Calculated properties

| Compound | Theory | Remark | Result |
|---|---|---|---|
| H interstitial defect in a low-density amorphous InGaZnO4 network (4.75 g cm⁻³) | r2SCAN | a learned potential made the glass; not checked against measurements | standard deviation over sites of the lowest single-hop barrier (charge +1, the proton moves to another O) 0.27 eV |
| an O vacancy holding two H in amorphous In-Ga-Zn oxide (In:Ga:Zn = 3:1:2) | DD-PBE0 | a learned potential made the glass; not checked against measurements; in r2SCAN it would probably ionise first at some sites | standard deviation over sites of the lowest single-hop barrier (charge 0, H moves among the metals) 0.26 eV |